Computed values

Task: estimate the TASK result for missing O atom near the interface of amorphous SiO2 with amorphous InGaZnO4, atomistic model 2 (at a depth of 0.5 Å in amorphous InGaZnO4 from interface 1, with 1 In, 1 Si and 1 Zn nearest neighbors) (remark: one site in one model; a metastable level in HSE06; the glass itself may hold the carrier; includes a wider rearrangement of the stack; not converged with the cell's size; the same calculation in HSE06 missed its lab check).
Answer: +1/0 trap level above the valence band edge of amorphous InGaZnO4 1.70 eV

Task: estimate the HSE06 hybrid DFT result for O-site C with added F close to the a-Al2O3/a-InGaZnO4 interface (1.2 angstroms inside the InGaZnO4 (amorphous) from interface 1) (remark: one site in one model; one charge is only metastable; the glass itself may hold the carrier; a nearby site is lower; a lower state of another sort isn't counted; includes a wider rearrangement of the stack; this method missed its lab check).
Answer: +3/+1 trap level above the valence band edge of amorphous InGaZnO4 3.45 eV